B8P5Sb3 (No. 6) by PBEsol => elastic Debye temperature 709.5 K
CaHgI2 (No. 166) by rev-vdW-DF2 => elastic Debye temperature 104.5 K
Be4Zn4S5Se3 (P3m1) by PBEsol => elastic Debye temperature 406.8 K
NiCuAl (Imma) by PBEsol => elastic Debye temperature 464.5 K
Li2MgZnSb2 (No. 115) by PBEsol => elastic Debye temperature 294.4 K
Sr4Sb2O (No. 107) by PBEsol => elastic Debye temperature 252.3 K
In3Ga2AlAs6 (Pmm2) by PET-OMat-S (machine-learned potential) => elastic Debye temperature 273.8 K
BaAuZnIn (No. 160) by PBEsol => elastic Debye temperature 171.5 K
CsBeP (P4/nmm) by PBEsol => elastic Debye temperature 189.2 K
Cs2AuI (No. 160) by PBEsol => elastic Debye temperature 82.80 K
Li2Lu2STe3 (No. 5) by PBEsol => elastic Debye temperature 114.3 K
HfTiSi (Ima2) by PET-OMat-S (machine-learned potential) => elastic Debye temperature 429.8 K
TaPt3 (No. 221) by PBEsol => elastic Debye temperature 268.1 K
CaCu2Sn (No. 123) by PBEsol => elastic Debye temperature 282.9 K
Ca2Zr3O8 (No. 12) by PBEsol => elastic Debye temperature 470.4 K
CrSn2 (I4/mmm) by PBEsol => elastic Debye temperature 343.1 K